Computed values

PBEsol run on rock salt BrNa (Fm-3m, No. 225) finished: average electronic part of the relative permittivity = 2.942, orientationally averaged refractive index in the long-wavelength limit = 1.715, birefringence n∥ − n⊥ relative to the optic axis = 0.000; vs experiment: electronic permittivity = 2.6 (rocksalt, long-wavelength electronic), refractive index = 1.616 (at 2000 nm)
PBEsol run on ordered Ge0.5Si0.5O2 (C2221, No. 20) finished: average electronic part of the relative permittivity = 2.580, orientationally averaged refractive index in the long-wavelength limit = 1.606
PBEsol+D3(BJ) run on AlB3N4 (P-43m, No. 215) finished: average electronic part of the relative permittivity = 4.740
PBEsol run on COSSi2 (Cc, No. 9) finished: average electronic part of the relative permittivity = 5.321, orientationally averaged refractive index in the long-wavelength limit = 2.307